Calculated properties

Crystal & Space group & Theory & Difference between the lowest direct and fundamental band gaps (E$_{dir}$ − E$_{g}$) in DD-r2SCANH [eV] \\
\hline
NaCaLuF$_{6}$ & P3 & DD-r2SCANH with spin-orbit coupling & 0.00 \\
NaInS$_{2}$ & Pna2$_{1}$ & DD-r2SCANH with spin-orbit coupling & 0.00 \\
Sb(N3)3 & P-1 & DD-r2SCANH with spin-orbit coupling & 0.06 \\
Li$_{2}$C$_{2}$O$_{2}$N$_{8}$·4H$_{2}$O & P-1 & DD-r2SCANH & 0.27 \\